Within r²SCAN, ordered Ba0.5Sr0.5Zr0.5Ti0.5O3 in F-43m is found to have a V/N of 13.4 Å³ per atom.
Within HSE, the (11-20) surface plane of ordered In0.5Al0.5As0.5Sb0.5 in P3m1 (film thickness 13.0 Å) is found to have an E_vac − E_VBM of 5.29 eV.
Zr_Hf^0 (site 2 of 2) in Hf2Zr3MoN6 in Pm (calculated in a cell of 24 atoms) was studied in r²SCAN, where its mean density of states in a window of roughly ±0.4 eV centred on EF equals 0.366 states/eV per atom.
Within GGA-PBE, N_i^0 in TaW2N3 in P-6m2 (calculated in a cell of 24 atoms) is found to have a mean density of states in a window of roughly ±0.4 eV centred on EF of 0.383 states/eV per atom.
V_Pb^0 in rock-salt lead sulphide (calculated in a cell of 32 atoms) was studied in r²SCAN, where its mean radial shift ⟨Δr⟩ of the defect's first neighbours (negative if inward) equals 0.063 Å and its maximum host-atom displacement Δr_max equals 0.080 Å.
ordered LiScTe0.5Se1.5 in R3m was studied in revPBE (remark: doubtful: the cell and its end members may not have kept one structure), where its mixing energy relative to LiScTe2 and LiScSe2 in the R3m structure equals 15.17 meV atom⁻¹.
In the lab, PbO (P4/nmm) shows a band gap of 1.9 eV (litharge (α, tetragonal)). lead monoxide in P4/nmm was studied in r²SCAN+rVV10, where its calculated bandgap equals 1.49 eV.
The (11-20) surface plane of YAuGe in P6_3mc (film thickness 4.4 Å) was studied in r²SCAN+rVV10 (remark: doubtful: it includes the strain energy of another functional's geometry), where its surface energy equals 1.50 J m⁻².